interstitial Cu near the interface of SiO2 on Si3N4, 0.5 Å into the amorphous SiO2 from interface 2, bonded to 2 N + 2 O at charge +2, bonded to 1 N + 1 O + 2 Si at charge -1 / DFT-HSE06 (remark: one site in one model; shallow levels aren't counted; its depth differs with its charge) / stable charge state at the a-Si3N4 VBM: 1 e / q(E_F = E_CBM), a-Si3N4: -1 e
H_i near the a-Al2O3/a-Si3N4 interface, 2.3 Å into the amorphous Si3N4 from interface 2, bonded to 1 N at charge +1, bonded to 1 Al + 1 Si at charge -1 / HISS (remark: one site in one model; shallow levels aren't counted; its depth differs with its charge) / stable charge state at the a-Si3N4 VBM: 1 e / q(E_F = E_CBM), a-Si3N4: -1 e